{"compound": "Sn₂CuAuAg₄", "space_group": "Amm2", "method": "PET-OMat-S (machine-learned potential)", "shear modulus (Hill average) [GPa]": 11.63, "Young's modulus (Hill average) [GPa]": 33.18, "Poisson's ratio (Hill average)": 0.426, "longitudinal speed of sound in a polycrystal [km/s]": 2.973, "transverse speed of sound in a polycrystal [km/s]": 1.064, "elastic Debye temperature [K]": 135.4}
{"compound": "CsCl-type MnHg", "space_group": "Pm-3m", "method": "PET-OMat-S (machine-learned potential)", "remark": "not the ground state", "shear modulus (Hill average) [GPa]": 19.80, "Young's modulus (Hill average) [GPa]": 54.90, "elastic constant C11 [GPa]": 87.65, "elastic constant C12 [GPa]": 77.16, "elastic constant C44 [GPa]": 43.96, "Poisson's ratio (Hill average)": 0.387}
{"compound": "Nb3Co3GeSi2", "space_group": "P-6", "method": "SevenNet-l3i5 (machine-learned potential)", "shear modulus (Hill average) [GPa]": 72.05, "Young's modulus (Hill average) [GPa]": 193.8, "elastic constant C11 [GPa]": 276.0, "elastic constant C12 [GPa]": 147.2, "elastic constant C13 [GPa]": 187.6, "elastic constant C33 [GPa]": 290.4}
{"compound": "Ga₃ScCdMgO₈", "space_group": "R3m", "method": "MACE-MPA-0 (machine-learned potential)", "shear modulus (Hill average) [GPa]": 58.90, "Young's modulus (Hill average) [GPa]": 156.4, "elastic constant C11 [GPa]": 244.8, "elastic constant C12 [GPa]": 109.6, "elastic constant C13 [GPa]": 94.22, "elastic constant C33 [GPa]": 275.3}
{"compound": "Co3Pd3Ni2", "space_group": "Pmm2", "method": "EAM (force field)", "shear modulus (Hill average) [GPa]": 53.73, "Young's modulus (Hill average) [GPa]": 145.7, "Poisson's ratio (Hill average)": 0.356, "longitudinal speed of sound in a polycrystal [km/s]": 4.889, "transverse speed of sound in a polycrystal [km/s]": 2.313, "elastic Debye temperature [K]": 332.3}
{"compound": "SrCaO2", "space_group": "P-6m2", "method": "rigid-ion Morse (force field)", "shear modulus (Hill average) [GPa]": 46.11, "Young's modulus (Hill average) [GPa]": 118.3, "elastic constant C11 [GPa]": 139.2, "elastic constant C12 [GPa]": 65.75, "elastic constant C13 [GPa]": 46.23, "elastic constant C33 [GPa]": 231.9}
{"compound": "antiperovskite Sr3PbO", "space_group": "Pm-3m", "method": "WC", "remark": "doubtful", "shear modulus (Hill average) [GPa]": 35.31, "Young's modulus (Hill average) [GPa]": 84.71, "elastic constant C11 [GPa]": 85.90, "elastic constant C12 [GPa]": 27.52, "elastic constant C44 [GPa]": 40.10, "Poisson's ratio (Hill average)": 0.200}
{"compound": "Cu₃Ni₃Co₂", "space_group": "P4mm", "method": "EAM (force field)", "shear modulus (Hill average) [GPa]": 66.08, "Young's modulus (Hill average) [GPa]": 172.7, "elastic constant C11 [GPa]": 271.6, "elastic constant C12 [GPa]": 63.06, "elastic constant C13 [GPa]": 122.4, "elastic constant C33 [GPa]": 182.4}